Simulation summary

formula & system & method & remark & initial-state O 1s binding-energy shift (relative to its element's mean in the defect-free film) [eV] & initial-state O 1s binding-energy shift (relative to the same atom without the defect) [eV] \\
\hline
low-density non-crystalline InGaZnO$_4$ (mass density 5.24 g/cm³) & O atom (bonded to 2 In, 1 Ga and 1 Zn; 3.60 Å from the defect) at an O vacancy holding one H (charge +1; as H on metal; the missing O was bonded to 2 In and 2 Zn; nearest metals In at 2.2 Å, Zn at 2.3 Å, Zn at 3.2 Å, In at 3.3 Å and Ga at 3.5 Å) & r2SCAN meta-GGA & not checked against measurements; a learned potential made the glass; includes a lasting rearrangement of the glass; without the cell's charged background, about 0.2 eV higher per unit of positive charge; with the core hole its sign may differ & 0.51 & 0.00 \\